DFT results

With r2SCAN meta-GGA, we obtain for L21 InTiCu2 a phonon energy ħω below which 50% of the resistivity ρ(77 K) arises of 11 meV.
With DFT (PBEsol), we obtain for L12 Zn3Mn an electron-phonon resistivity at 300 K of 16.0 μΩ·cm.
With HSE06 + spin-orbit coupling, we obtain for conduction electrons in MgCaBaTe3 in Cmcm a maximum power factor divided by relaxation time at 300 K of 3.0 ×10¹⁰ W/(m K² s), a maximum power factor divided by relaxation time at 600 K of 8.3 ×10¹⁰ W/(m K² s) and a maximum power factor divided by relaxation time at 900 K of 15 ×10¹⁰ W/(m K² s).
With r2SCAN+U, we obtain for MnMgGe2O6 in C2/c a u_rms(Ge) along a at 298 K of 0.063 Å, a root-mean-square displacement of germanium atoms along b at 298 K of 0.068 Å, an rms displacement of Ge along c at 298 K of 0.063 Å, a u_rms(O) along a at 298 K of 0.082 Å, a root-mean-square displacement of oxygen atoms along b at 298 K of 0.082 Å and an rms displacement of O along c at 298 K of 0.077 Å.
With r2SCAN meta-GGA, we obtain for KNbS2 in P63/mmc (at 300 K) a median speed of the phonons responsible for heat conduction along the easiest heat-flow direction of 2.3 km s⁻¹ and a median τph (heat carriers, highest-κ direction) of 14 ps.
Calculations on zinc germanium nitride in I-42d with r2SCAN meta-GGA yield a largest longitudinal component of the piezoelectric stress tensor in any direction of 0.44 C/m2, a maximum longitudinal piezoelectric strain coefficient of 1.5 pC/N, a maximum piezoelectric strain constant in shear of 2.7 pC/N, a hydrostatic charge coefficient dh (absolute value) of 0.0 pC/N, a piezoelectric voltage constant g33 maximized over crystal orientation of 16.5 mV m/N and a largest electromechanical coupling k_t² of 0.6 %.
Calculations on FeY2C4 in Ibam with r2SCAN meta-GGA yield a thermal expansion coefficient along the a axis at 300 K of 1.3 ppm/°C, an axial thermal expansivity (1/b)(db/dT) at 300 K of 12.7 ppm/°C and a coefficient of thermal expansion (CTE) in the c direction at 300 K of 7.1 ppm/°C.
Calculations on conduction electrons in PtBaTeO6 in P312 with HSE06 + spin-orbit coupling yield a maximum power factor divided by relaxation time at 300 K with a Seebeck coefficient magnitude of at least 100 μV/K of 9.2 ×10¹⁰ W/(m K² s).